Simulation summary

According to B2GP-PLYP-D3(BJ)//ωB97X-D3(BJ), the gas-phase ion-pair formation e⁻ + Ti(MeCp)H3 → TiH3⁺ (rearranged) + MeCp⁻ + e⁻ (remark: not checked against measurements) has a thermodynamic threshold energy at 0 K of 9.52 eV.

According to r2SCAN+rVV10, Fe_5 cluster on the hydroxylated (-111) surface of monoclinic HfO2 with 2.3 nm⁻² terminal OH and 2.3 nm⁻² bridging OH (remark: this method missed its lab check; reactions weren't searched for, so a lower one may exist) has a ΔE (surface-bond-breaking vs lowest-energy intact configuration) of -1.13 eV.

According to ωB97M-V/SMD//B3LYP-D4 with no outer waters, the aqueous equilibrium [Ce(H2O)9]⁴⁺ + NO3⁻ ⇌ [Ce(NO3)(H2O)8]³⁺ + H2O (ligand, in any protonation state: nitrate) (remark: this method missed its lab check; the method's mean absolute error on like measurements is 9.3 log units) has a log K for binding at 25 °C of 2.6 and a standard Gibbs free energy change for the reaction at 25 °C of -14.6 kJ mol⁻¹.

At the DFT-r2SCAN level, an O atom (bonded to 2 In and 2 Zn; 3.59 Å from the defect) at an O vacancy (charge +2; the missing O was bonded to 2 In and 1 Zn; nearest metals In at 1.7 Å, In at 2.4 Å, Zn at 2.8 Å, Ga at 3.1 Å and Zn at 3.5 Å) in amorphous In-Ga-Zn oxide (In:Ga:Zn = 2:1:2) (remark: not checked against measurements; a learned potential made the glass; without the cell's charged background, about 0.2 eV higher per unit of positive charge; with the core hole its sign may differ) shows an O 1s binding energy shift in the initial-state approximation, relative to the O mean in the pristine film of -0.13 eV and an initial-state oxygen 1s core-electron binding energy minus that of the same atom without the defect of 0.14 eV.

According to rev-vdW-DF2 on r2SCAN+rVV10 geometries, the reaction Zr-O + NH3 → Zr-NH2 + H-O of one molecule with one Zr-O bond in non-crystalline ZrSiO4 (lowest value found among bonds of this type) (remark: the same calculation in r2SCAN+rVV10 missed its lab check on reaction energies; a learned potential made the glass; the search is unsure in glasses with a metal; the attacked bond doesn't fully break) has a reaction energy relative to the gas-phase molecule and the pristine glass (negative = exothermic) of -0.52 eV.

At the r2SCAN ΔSCF on r2SCAN+rVV10 geometries level, a C atom (in C7H20NSi, which has no bond to the surface; bonded to 2 H, N and C; one of 2 alike) of reacted SiMe3(NEt2) (turned into C7H20NSi (with H from the slab, with no bond to the surface)) on hydroxylated anatase TiO2(001) slab with 4.7 terminally bound OH per nm² of surface (0.78 nm⁻² coverage) (remark: its lab check passed, but had no case like this; the real surface's full reconstruction is left out; other products may be lower) shows a C 1s binding energy (referenced to the vacuum level of the adsorbate-free surface, calibrated to one measured line) of 292.21 eV.

At the HSE06 on r2SCAN geometries level, InSb (space group F-43m) doped with 9.0×10²⁰ cm⁻³ Te occupying 6.25% of the Sb sublattice (ordered doping with neutral centers, lattice parameters constrained to undoped r2SCAN+rVV10 values, excluding spin-orbit coupling) (remark: not checked against measurements) shows a Fermi level relative to the conduction band minimum in the rigid-band model of the undoped host with the same number of electrons of 1.124 eV and a g(E_F) of the undoped host in the rigid-band model at equal electron concentration of 3.9e+21 per eV per cm³.

At the TASK on r2SCAN geometries level, AlP (F-43m) with Ge on 3.12% of the P sites (7.6×10²⁰ cm⁻³) (periodic array of neutral dopants, at the undoped r2SCAN lattice, site symmetry -43m, no spin-orbit coupling) (remark: not checked against measurements; another form is close in energy, and other methods may prefer it; its carriers are neither clearly free nor bound; the valence band edge is ill-defined) shows a doping-induced shift of the lowest level of the split valence band edge (minority spin) of -0.231 eV, a minority-spin spectral weight carried by the lowest level arising from the splitting of the valence band maximum (VBM) of 52 %, an energy of the second-lowest minority-spin VBM-derived level relative to the undoped VBM of 0.474 eV and a share of the valence-band-edge spectral weight in its second-lowest split component (minority spin) of 47 %.

At the RPBE level, oxygen vacancy near the a-Y2O3/a-SiO2 interface (0.7 Å into the amorphous Y2O3 from interface 1, total charge 0, reaction: the O vacancy + H2 → 2 H on its cations) (remark: one path at one site in one model; the H2 is bound to the site; not checked against measurements) shows an activation energy of the reverse reaction of 1.22 eV.

At the r2SCAN+rVV10 level, the reaction Ge-S + NH3 → Ge-NH2 + H-S of one molecule with one Ge-S bond in non-crystalline GeS2 (reactant geometry with the molecule by one typical bond, r(Ge–S) = 2.21 Å, θ(Ge–S–Ge) = 99°, CN(attacked Ge) = 4 S, CN(leaving S) = 2 Ge) (remark: a learned potential made the glass) shows a Bader effective charge of the Ge being attacked of 1.48 e, a net atomic charge of the leaving S from Bader analysis of -0.71 e, a Bader charge of the molecule-derived N of -1.25 e and a Bader charge on the transferred H atom of 0.46 e.

At the ωB97X-D3(BJ) level, the activated complex through which SnCl2 and SiF4 exchange ligands in the gas phase to form SnClF and SiClF3 (spin multiplicity 1, reaction step 2/2) shows a length of the Sn–Cl bond that is cleaved in the reaction of 2.90 angstrom, a Sn-Cl MBO (bond broken on reaction) of 0.25, a length of the Si–F bond that is cleaved in the reaction of 2.38 angstrom, a Si-F MBO (bond broken on reaction) of 0.19, a Sn–F distance (bond formed in the reaction) of 1.99 angstrom and a MBO of the Sn–F bond that forms in the reaction of 0.63.

According to DFT-HSE06, the point defect Au_{Sn} in cassiterite (SnO2) (charge 0, spin 1/2, about C2h symmetry, nucleus: O with 1 Au at 2.03 Å and 2 Sn at 2.07 to 2.10 Å, 2.03 Å from the atom with the most spin, mean of 2 alike) has a p-projected spin magnetization within the atom's PAW sphere of 0.025 electrons.

At the DD-r2SCAN level, Mg_{Zn}–F_{i} in InGaZnO4 (P2/m) (cation-ordered cell, M = 1 μB at charge 0, M = 0 μB at charge -1) (remark: the same atoms are lower as another defect; the carrier changes its orbital on the way; from an extrapolated curve; such barriers missed their lab check, and real ones can be far lower) shows an E_b,p (classical, CC diagram, q = -1 before capture) of 0.02 eV.

At the DFT-r2SCAN level, the point defect Hf_{Ru} in RuAl (Pm-3m) (remark: not checked against measurements) shows a Hf impurity formation energy, referenced to bulk Hf and bulk Ru of 0.24 eV.

According to r2SCAN-D4/SMD//B3LYP-D4, the Si–N scission of a water-solvated silicon nitride cluster (Si(NH2)F2-NHSiH3) by H3PO4 in combination with the H3O⁺ cation (3 extra explicit H2O, [preassociated etchant] = 1 M, associative alternative to the lowest-energy path found) (remark: this method missed its lab check; ωB97M-V's Si-N barriers are far below those from measured etch rates) has an activation free energy at 25 °C (largest rise from the reactants or any earlier minimum) of 53.0 kJ mol⁻¹.

At the DFT-PBEsol level, the band of the bend of SiH bonded to three Si (the lower in wavenumber of 2 such; one mode per cell) beside the reacting site before the step SiH3CH3(g) → SiH2CH3* + H* (at two bonded surface atoms (bare Si and bare Si)) on otherwise hydrogen-terminated Si(110) surface (1.3 nm² per periodic cell) (remark: not checked against measurements) shows a per-cell infrared absorption intensity for light polarized normal to the surface of 0.3 km/mol.

At the DFT-PBEsol level, cleavage through a sheet of Au on Co sites in the (0001) plane of Co (P63/mmc) (Au coverage 4.78 atoms nm⁻² or 1 per 4 primitive 1×1 cells, no net cell charge, cleavage through a 1.98 Å interlayer gap) shows a traction at a rigid opening displacement of 0.25 Å of 26.3 GPa, a traction at a rigid opening displacement of 0.45 Å of 32.0 GPa, a traction at a rigid opening displacement of 0.51 Å of 32.3 GPa, a traction at a rigid opening displacement of 0.65 Å of 31.2 GPa, a traction at a rigid opening displacement of 0.9 Å of 26.3 GPa and a traction at a rigid opening displacement of 1.4 Å of 15.1 GPa.

At the r2SCAN ΔSCF on r2SCAN+rVV10 geometries level, a surface Al atom (bonded to F and 3 N; 1.7 Å below the adsorbate-free surface's top heavy atom) beside reacted SiH2Cl2 (split into ClH2Si (on Al and F) and Cl (on Al)) on F-covered AlN(0001) (3 F per 4 topmost Al) (1.00 nm⁻² coverage) (remark: its lab check passed, but had no case like this; the slab has an unscreened polarization field; the slab's own field lowers the top's lines by roughly 0.55 eV against the substrate's; other products may be lower) shows an Al 2p3/2 binding energy shift relative to the substrate peak of -0.31 eV and an Al 2p3/2 XPS shift due to initial-state effects, measured from the substrate's own peak of -0.73 eV.

According to DFT-r2SCAN, an O atom (neighbours Ga at 1.94 Å (which has 4 O), Ga at 1.97 Å (4 O), Zn at 2.05 Å (4 O), In at 2.28 Å (6 O); 3.81 Å from the defect) at an O vacancy with one H 3.6 Å away (charge -1; as H on metal; the missing O was bonded to 2 In and 2 Zn; the metals nearest to the vacant site are In at 1.8 Å, In at 2.1 Å, Zn at 2.3 Å, Zn at 2.4 Å and In at 3.5 Å) in a-In–Ga–Zn–O with cation ratio In:Ga:Zn = 1:1:4 (remark: such values missed their lab check; a learned potential made the glass; it may ionize in a larger cell; metals trap two of the electrons, and in HSE06 such forms are almost never as stable as charge +1) has a ¹⁷O C_Q of -2.85 MHz and an electric field gradient asymmetry parameter of 0.41.

According to DFT-HSE06, a germanium vacancy near the interface of SiO2 with the (001) surface of relaxed Si0.25Ge0.75 (2.1 Å into Si0.25Ge0.75 from interface 2, local environment 2 Ge + 2 Si) (remark: one site in one model; one charge is only metastable; not converged with the cell's size; this method missed its lab check) has a position of the vertical +1 → 0 level above the top of the valence band of Si0.25Ge0.75 of 0.08 eV, an E_relax after vertical transition (+1 → 0) of 0.35 eV, a position of the vertical 0 → +1 level above the top of the valence band of Si0.25Ge0.75 of -0.46 eV, an E_relax after vertical transition (0 → +1) of 0.19 eV and a total mass-weighted displacement, +1/0 of 3.8 amu^½ Å.

At the r2SCAN+rVV10 level, an α-In2Se3-type monolayer of GaInSe2Te with Se-Ga-Te-In-Se stacking from the bottom (reversed form (fourfold metal above) on the polar form's lattice, polar form being the one with its fourfold metal below) (remark: not checked against measurements; the gap closes away from the polar form, so it's sensitive to the k-mesh) shows a total-energy difference E − E(polar) of 289.40 meV per 5-atom cell.

According to LAK on r2SCAN geometries, an O atom (bonded to 2 Ga and 1 Zn; 3.22 Å from the defect) at interstitial H (charge +1; as a hydroxyl; nearest metals Ga at 2.6 Å, In at 2.7 Å, In at 2.7 Å, Zn at 3.2 Å and Ga at 3.2 Å) in a-In–Ga–Zn–O with cation ratio In:Ga:Zn = 2:3:1 (remark: such values missed their lab check; a learned potential made the glass; includes a lasting rearrangement of the glass) has a ¹⁷O C_Q of 4.83 MHz.

At the LAK on r2SCAN geometries level, an O atom (bonded to 2 In and 2 Zn; 2.72 Å from the defect) at an O vacancy holding two H (charge +2; as one H on metal and a hydroxyl; the missing O was bonded to 4 In; nearest metals In at 1.9 Å, In at 2.4 Å, In at 2.5 Å, In at 2.9 Å and Zn at 3.5 Å) in amorphous indium zinc oxide with an atomic In:Zn ratio of 2:1 (remark: such values missed their lab check; a learned potential made the glass) shows a ¹⁷O C_Q of 3.76 MHz.

At the PBEsol on HSE06 geometries level, a defect pair of a F dopant on a C site and a vanadium dopant on a Si site in 4H-SiC (4H polytype, charge +1, spin 3/2, on the hexagonal site of C and the quasi-cubic site of Si, about C1 symmetry, nucleus: V with 3 C at 2.00 to 2.04 Å and 1 F at 2.05 Å, part of the defect and with the most spin) (remark: this charge is never the stable one; a state with opposed spins is lower; the ground state is unsure) shows a ∫(ρ↑ − ρ↓) dV over the atom's Voronoi cell of 1.869 electrons.

At the ωB97M-V//ωB97X-D3(BJ) level, the gas-phase protolysis Cu(iPr-amd) + (CH3)3CNH2 → Cu((CH3)3CNH) + HiPr-amd (HiPr-amd: N,N'-diisopropylacetamidine, iPr-amd: N,N'-diisopropylacetamidinate) shows an Eckart tunneling correction factor for the highest transition state at 100 °C of 1, an Eckart tunneling correction factor for the highest transition state at 200 °C of 1, an Eckart tunneling correction factor for the highest transition state at 300 °C of 1 and an Eckart tunneling correction factor for the highest transition state at 400 °C of 1.

According to r2SCAN+rVV10//rev-vdW-DF2, CH3OH on CH2CHCH2-precovered Ir(211) (1.8 CH2CHCH2/nm²) (slab cell with a surface area of 1.09 nm²) (remark: the same calculation in rev-vdW-DF2 missed its lab check on clean surfaces) has an adsorbate binding energy (negative = attractive) of -0.89 eV and an adsorption energy penalty vs. the clean surface (positive = weaker binding) of 0.22 eV.

According to DFT-r2SCAN, vacancy-mediated migration of Os in TiC (Fm-3m) (substituting for Ti, as a complex with a vacant Ti site) (remark: this method missed its lab check; a lower path may be missing) has an activation energy for diffusion with a frozen-in vacancy concentration of 5.68 eV.

At the optB88-vdW//rev-vdW-DF2 level, the elementary step CH3CH2OH* → CH3CH2O* + H* on the Ru(0001) surface precovered by 3.1 Me-amd nm⁻² (1.59 nm² cell, Me-amd: N,N'-dimethylacetamidinate) (remark: the same calculation in rev-vdW-DF2 missed its lab check on clean surfaces' barriers; it binds differently on the clean surface; the clean surface's cell may differ in width) shows a change in transition-state energy from the clean surface, with both energies relative to the gas of 0.35 eV.

At the r2SCAN ΔSCF on r2SCAN+rVV10 geometries level, an N atom (in a molecule with no bond to the surface; bonded to H and 2 C; accepting an H bond from O, donating an H bond to O) of intact adsorbed HNEtMe on OH-terminated α-cristobalite SiO2(101) bearing 4.9 single Si–OH groups per square nanometer (0.61 nm⁻² coverage) (remark: not checked against measurements; at best metastable, as a reacted form is lower) shows a core-level N 1s binding-energy shift (relative to N bonded to H and 2 C in gaseous HNEtMe) of 0.79 eV, an initial-state part of the N 1s shift (relative to N bonded to H and 2 C in gaseous HNEtMe) of 1.73 eV and a final-state (screening) part of the N 1s shift (relative to N bonded to H and 2 C in gaseous HNEtMe) of -0.94 eV.

According to HSE06 ΔSCF on HSE06+D3(BJ) geometries, an O atom (bonded to 3 Hf at 2.08 to 2.21 Å; 3.9 Å from the defect's centre; 2.8 Å into the amorphous HfO2 from the interface) at an O vacancy (charge 0; 1.5 Å into the amorphous HfO2 from the interface) in a stack of HfO2 (amorphous) on WSe2 (monolayer) (remark: atoms' shifts narrowly missed their lab check; one small model of the interface) has a core-level shift (CLS) of O 1s from its mean binding energy inside the pristine (defect-free) amorphous HfO2 of -0.70 eV.

At the HSE06 on r2SCAN geometries level, an O atom (bonded to 3 Ga; 2.87 Å from the defect) at interstitial H (charge +1; as a hydroxyl; nearest metals Ga at 2.4 Å, In at 2.6 Å, Ga at 2.7 Å, Zn at 2.9 Å and Ga at 3.2 Å) in a-In–Ga–Zn–O with cation ratio In:Ga:Zn = 1:3:2 (remark: such values missed their lab check; a learned potential made the glass) shows a ¹⁷O C_Q of 5.82 MHz.

At the LAK on r2SCAN geometries level, a Zn atom (neighbours O at 1.99, 2.06 and 2.07 Å; H at 1.64 Å; nearest metal In at 2.90 Å; 1.64 Å from the defect) at an O vacancy with one H 2.7 Å away (charge -1; as H on metal; the missing O was bonded to 1 In, 1 Ga and 1 Zn; the metals nearest to the vacant site are Ga at 1.6 Å, Zn at 1.7 Å, In at 2.3 Å, Zn at 3.2 Å and Zn at 3.7 Å) in a-In–Ga–Zn–O with cation ratio In:Ga:Zn = 5:1:6 (remark: such values missed their lab check; a learned potential made the glass; it may ionize in a larger cell; metals trap two of the electrons, and in HSE06 such forms are almost never as stable as charge +1) shows a nuclear quadrupole coupling constant C_Q of ⁶⁷Zn of -16.8 MHz and an electric field gradient asymmetry parameter of 0.61.